Computed values

| Compound | Symmetry | Case | Method | Remark | Calculated band gap [eV] |
|---|---|---|---|---|---|
| WAlO$_4$ | C2/m | +1.5% shear strain between [100] and [010] | HSE06 hybrid DFT | - | 2.34 |
| Nb$_3$Co$_2$Cu | P$\bar{3}$m1 | +2% uniaxial strain along [11-20] | HSE06 hybrid DFT | - | 0.00 |
| cubic double perovskite Sr$_2$AlNbO$_6$ | - | +1.6% uniaxial strain along [110], other dimensions held | HSE06 hybrid DFT | - | 4.44 |
| kutnahorite (CaMnC$_2$O$_6$) | - | - | evGW@r²SCAN | - | 7.87 |
| SrAg$_2$S$_2$ | I4/mmm | - | HSE06 hybrid DFT | - | 1.54 |
| KSrI$_3$ | Cmcm | - | TASK | - | 5.71 |
| ZnRh$_2$In | Fm$\bar{3}$m | on the lattice of LiRh2In | HISS | - | 0.00 |
| ZrPd$_3$ | I4/mmm | on the lattice of TaPd3 | HSE06 hybrid DFT | - | 0.00 |
| HfAg | P2$_1$/m | on the lattice of HfPd | DFT (PBEsol) | doubtful: it relaxed to a cell whose proportions differ from the given one's by over 8% | 0.00 |
| Y2NiMg | P4/mmm | on the lattice of Y2NiZn | r2SCAN meta-GGA | - | 0.00 |
| GaAl$_2$PAs$_2$ | Immm | - | HSE06 hybrid DFT | - | 0.00 |
| RbKCd$_2$P$_2$ | P$\bar{3}$m1 | - | HSE06 hybrid DFT | - | 1.02 |